Calculated properties

When the Ca_{Hf}-S_{O} associate in m-HfO2 (charge +1, spin 1/2, on the O site with 3 Hf at a mean 2.08 Å, about C1 symmetry, nucleus: O with 4 Hf at 2.12 to 2.28 Å, 2.82 Å from the atom with the most spin) is calculated with DFT-HSE06 (remark: this charge is never the stable one), the oxygen-17 hyperfine interaction tensor eigenvalue closest to zero is -2.32 MHz, the ¹⁷O principal hyperfine coupling constant (middle by magnitude) is -2.51 MHz, the oxygen-17 hyperfine interaction tensor eigenvalue farthest from zero is -8.45 MHz and the core spin-polarisation contribution to A_iso(¹⁷O) is 1.35 MHz.